Computed values

Calculations on ZB GaN containing 16.7% magnesium and 16.7% germanium (cation basis) (relaxed lattice parameters and positions (zero stress), one Ga32Mg8Ge8N48 SQS, no configurational averaging) with DFT-LDA (remark: not checked against measurements) yield a total energy difference with respect to the wurtzite phase of -1.1 meV per formula unit.
With DFT (PBEsol), we obtain for cubic rocksalt (B1) AlN with gallium and yttrium substituting 12.5% and 12.5% of the cations, respectively (relaxed lattice parameters and positions (zero stress), one Al36Ga6Y6N48 SQS, no configurational averaging) (remark: the same calculation in r2SCAN+rVV10 missed its lab check) a total energy difference with respect to the wurtzite phase of 298.9 meV per formula unit.
With r2SCAN meta-GGA, we obtain for vacancy-compensated In-doped zinc-blende Zn0.67Mg0.33O (In on 4.17% and vacancies on 2.08% of cation sites) (relaxed lattice parameters and positions (zero stress), one Zn29Mg16In2O48 SQS, no configurational averaging) (remark: not checked against measurements) a total energy difference with respect to the wurtzite phase of 40.6 meV per formula unit.
Calculations on ZB GaN containing 4.17% magnesium and 4.17% tin (cation basis) (relaxed lattice parameters and positions (zero stress), one Ga44Mg2Sn2N48 SQS, no configurational averaging) with HSE06 on r2SCAN+rVV10 geometries (remark: not checked against measurements) yield a total energy difference with respect to the wurtzite phase of 28.8 meV per formula unit.
Calculations on planar-constrained hexagonal h-BeO with 50% of the cations replaced by Mg (relaxed lattice parameters and positions (zero stress), one Be24Mg24O48 SQS, no configurational averaging) with HSE06 on r2SCAN+rVV10 geometries (remark: not checked against measurements) yield a total energy difference with respect to the wurtzite phase of 155.2 meV per formula unit.
With DFT-LDA, we obtain for cubic rocksalt (B1) GaN with lithium and titanium substituting 12.5% and 25% of the cations, respectively (relaxed lattice parameters and positions (zero stress), one Ga30Ti12Li6N48 SQS, no configurational averaging) (remark: the same calculation in r2SCAN+rVV10 missed its lab check) a total energy difference with respect to the wurtzite phase of 316.6 meV per formula unit.
Calculations on Ga-La co-doped h-BN-like AlN (8.33% Ga, 8.33% La of cation sites), constrained to be planar (relaxed lattice parameters and positions (zero stress), one Al40Ga4La4N48 SQS, no configurational averaging) with r2SCAN meta-GGA (remark: not checked against measurements) yield a total energy difference with respect to the wurtzite phase of 309.9 meV per formula unit.
With r2SCAN+rVV10, we obtain for layered hexagonal ZnO (layers constrained to be planar) doped with 4.17% Na on the cation sublattice and charge-compensated by 2.08% vacancies on the O sublattice (relaxed lattice parameters and positions (zero stress), one Zn46Na2O47 SQS, no configurational averaging) (remark: not checked against measurements) a total energy difference with respect to the wurtzite phase of 81.9 meV per formula unit.
With DFT-LDA, we obtain for cubic zinc blende Al0.67Sc0.33N with P replacing 4.17% of the anions (relaxed lattice parameters and positions (zero stress), one Al32Sc16P2N46 SQS, no configurational averaging) (remark: not checked against measurements) a total energy difference with respect to the wurtzite phase of 103.7 meV per formula unit.
With r2SCAN meta-GGA, we obtain for layered hexagonal (held flat) AlN with Be on 16.7% of the cation sites and Sn on 16.7% of the cation sites (stress-free, one quasi-random Al32Be8Sn8N48 cell) (remark: not checked against measurements) a total energy difference with respect to the wurtzite phase of 297.5 meV per formula unit.